Crystal; Space group; experimental value; Functional; E_f [eV/atom]
orthorhombic V3B4; No. 71; formation enthalpy -486.6 kJ/mol (298 K); r2SCAN; -0.88